Task: estimate the r²SCAN+D4 result for the neutral point defect V(Al) (site 5 of 8) in monoclinic Al8PAs3Sb4 (space group Pm, no. 6) (supercell of 32 atoms) (remark: doubtful: the moment doesn't fit the electron count, so bands are partly filled on this k-mesh).
Answer: total spin moment per cell 1.22 μ_B and largest atomic spin magnetic moment 0.205 μ_B

Task: estimate the DFT (r2SCAN) result for hexagonal intermetallic ZrCuAl (10-10) (space group P-62m, no. 189) (d_slab = 22.7 Å).
Answer: average distance from each atom to its closest neighbor 2.584 Å, geometric slab thickness excluding atomic radii 21.43 Å and shortest interatomic distance 2.504 Å

Task: estimate the SCAN result for the neutral point defect V(Pt) in rhombohedral intermetallic Ta2PtAl3 (space group R-3m, no. 166) (supercell of 24 atoms).
Answer: DOS near EF (about ±0.4 eV) 0.480 states/eV per atom

Task: estimate the SOGGA result for a neutral Cd-on-Sn antisite in PbCdSnS3 (space group P3m1) (24-atom cell, from the pure elements).
Answer: E_f -0.07 eV